First-principles data

We ran ωB97M-V//ωB97X-D3(BJ) on the gas-phase dissociation AsMe2(OtBu)⁻ → AsMe2⁻ + OtBu (remark: not checked against measurements; the ion is at best metastable) and found that its energy of dissociation at 0 K is 1.85 eV.
We ran ωB97M-V//ωB97X-D3(BJ) on the gas-phase dissociation SeCl(NHtBu)⁻ (in loosely held pieces) → SeCl + NHtBu⁻ (remark: not checked against measurements) and found that its energy of dissociation at 0 K is 3.63 eV.
When the gas-phase dissociation VCl3(OtBu)⁺ → VCl2(OtBu) + Cl⁺ is calculated with ωB97M-V//ωB97X-D3(BJ) (remark: not checked against measurements), the energy of dissociation at 0 K is 7.48 eV.
We ran ωB97M-V//ωB97X-D3(BJ) on the gas-phase dissociation TeCl(NEt2)⁻ → Te(NEt2)⁻ + Cl (remark: not checked against measurements) and found that its energy of dissociation at 0 K is 2.57 eV.
We ran ωB97M-V//ωB97X-D3(BJ) on the SbH2⁻ + NiPr2 dissociation channel of gas-phase SbH2(NiPr2)⁻ (remark: not checked against measurements; the ion is at best metastable) and found that its energy of dissociation at 0 K is 0.39 eV.
We ran ωB97M-V//ωB97X-D3(BJ) on the gas-phase dissociation SiBr(NMe2)2⁺ → SiBr(NMe2) + NMe2⁺ (rearranged) (remark: not checked against measurements) and found that its energy of dissociation at 0 K is 1.89 eV.
We ran ωB97M-V//ωB97X-D3(BJ) on the gas-phase dissociation Hf(OMe)4(SMe2)⁺ → Hf(OMe)3(SMe2) + OCH3⁺ (rearranged) (remark: not checked against measurements) and found that its energy of dissociation at 0 K is 4.39 eV.
When the gas-phase dissociation BMe2(Me-amd)⁺ → BMe(Me-amd)⁺ + CH3 (Me-amd: N,N'-dimethylacetamidinato) is calculated with ωB97M-V//ωB97X-D3(BJ) (remark: not checked against measurements), the energy of dissociation at 0 K is 0.77 eV.
We ran ωB97M-V//ωB97X-D3(BJ) on the gas-phase dissociation Co(vtms)(CO)2(NO)⁺ → Co(vtms)(CO)2 + NO⁺ (vtms: vinyltrimethylsilane) (remark: not checked against measurements; spin-contaminated) and found that its energy of dissociation at 0 K is 3.60 eV.
We ran ωB97M-V//ωB97X-D3(BJ) on the gas-phase dissociation InH(NMe2)⁺ → InH + NMe2⁺ (rearranged) (remark: not checked against measurements) and found that its energy of dissociation at 0 K is 0.35 eV.
We ran ωB97M-V//ωB97X-D3(BJ) on the gas-phase dissociation MnEt(CO)4⁻ (rearranged) → Mn(CO)4⁻ + C2H5 (remark: not checked against measurements; far from the other functionals) and found that its energy of dissociation at 0 K is 2.00 eV.
When the gas-phase dissociation Mg(SiMe3)Cl⁻ → MgCl⁻ + SiMe3 is calculated with ωB97M-V//ωB97X-D3(BJ) (remark: not checked against measurements), the energy of dissociation at 0 K is 1.44 eV.
When the gas-phase dissociation CoCp(CO)(thf)⁻ (in loosely held pieces) → Co(CO)(thf) + Cp⁻ (thf: tetrahydrofuran) is calculated with ωB97M-V//ωB97X-D3(BJ) (remark: not checked against measurements; spin-contaminated), the energy of dissociation at 0 K is 1.96 eV.
We ran ωB97M-V//ωB97X-D3(BJ) on the gas-phase dissociation VCp(OH)⁺ → V(OH) + Cp⁺ (remark: not checked against measurements; unsure, as CCSD(T) disagrees) and found that its energy of dissociation at 0 K is 5.99 eV.
When the gas-phase dissociation BMe2(CH2Ph)⁻ (rearranged) → BMe(CH2Ph)⁻ + CH3 is calculated with ωB97M-V//ωB97X-D3(BJ) (remark: not checked against measurements; the ion is at best metastable), the energy of dissociation at 0 K is 3.73 eV.
We ran ωB97M-V//ωB97X-D3(BJ) on the gas-phase dissociation P(NEtMe)2(OH)⁺ → P(NEtMe)(OH) + NEtMe⁺ (rearranged) (remark: not checked against measurements) and found that its energy of dissociation at 0 K is 1.08 eV.
We ran ωB97M-V//ωB97X-D3(BJ) on the gas-phase dissociation MnCp(CO)(NCMe)⁺ → MnCp(CO) + MeCN⁺ (NCMe: acetonitrile) (remark: not checked against measurements; a ground state's spin is unsure) and found that its energy of dissociation at 0 K is 7.30 eV.
When the gas-phase dissociation ScH(OiPr)2⁻ → Sc(OiPr)2⁻ + H is calculated with ωB97M-V//ωB97X-D3(BJ) (remark: not checked against measurements), the energy of dissociation at 0 K is 2.78 eV.
We ran ωB97M-V//ωB97X-D3(BJ) on the gas-phase dissociation Ru(acac)2(cod)⁺ → Ru(acac)(cod)⁺ + acac (acac: acetylacetonato, cod: 1,5-cyclooctadiene) (remark: not checked against measurements) and found that its energy of dissociation at 0 K is 3.05 eV.
We ran ωB97M-V//ωB97X-D3(BJ) on the gas-phase dissociation MgH(NEt2)⁺ → Mg(NEt2)⁺ (rearranged) + H (remark: not checked against measurements) and found that its energy of dissociation at 0 K is 2.50 eV.
We ran ωB97M-V//ωB97X-D3(BJ) on the gas-phase dissociation LaCl3(PMe3)⁺ → LaCl3 + PMe3⁺ (remark: not checked against measurements) and found that its energy of dissociation at 0 K is 0.77 eV.
When the gas-phase dissociation GaMe3(py)⁺ → GaMe3⁺ + pyridine (py: pyridine) is calculated with ωB97M-V//ωB97X-D3(BJ) (remark: not checked against measurements), the energy of dissociation at 0 K is 1.91 eV.
When the gas-phase dissociation YCp2(SH)⁻ → YCp(SH)⁻ + Cp is calculated with ωB97M-V//ωB97X-D3(BJ) (remark: not checked against measurements), the energy of dissociation at 0 K is 4.20 eV.
We ran ωB97M-V//ωB97X-D3(BJ) on the gas-phase dissociation Pd(MeCp)(allyl)⁺ → Pd(allyl)⁺ + MeCp (remark: not checked against measurements) and found that its energy of dissociation at 0 K is 2.62 eV.